DFT results

crystal	space group	case	theory	remark	equilibrium activation energy of diffusion by vacancies, from its most stable site [eV]
osmium	P63/mmc	Mn impurity	DFT-r2SCAN	this method missed its lab check on differences between solutes	6.15
gold	Fm-3m	Os impurity	PBEsol on r2SCAN geometries	the same calculation in r2SCAN missed its lab check on differences between solutes; a moment differs between the k-meshes; this route is in doubt	2.46